Hf1 Ru2 Ti1 (P4/mmm, no. 123)
functional: r²SCAN
formation energy: -0.82 eV per atom

La3 Mg7 Pt4 (C2/m, no. 12)
functional: r²SCAN
formation energy: -0.77 eV per atom

lanthanum fluoride molybdate (C2/m, no. 12)
functional: r²SCAN
formation energy: -3.04 eV per atom

Mo1 Zn1 Zr2 (P4/mmm, no. 123)
functional: r²SCAN
formation energy: -0.18 eV per atom

Pt4 Sb4 Sr3 (Immm, no. 71)
functional: r²SCAN+rVV10
formation energy: -0.93 eV per atom

Cs1 La1 S4 Si1 (P21/m, no. 11)
functional: r²SCAN+rVV10
formation energy: -1.74 eV per atom

Ag1 Br5 Rb4 (I4, no. 79)
functional: r²SCAN+rVV10
formation energy: -1.63 eV per atom

Ga1 Ta1 Zn2 (P4/mmm, no. 123)
functional: r²SCAN
formation energy: -0.19 eV per atom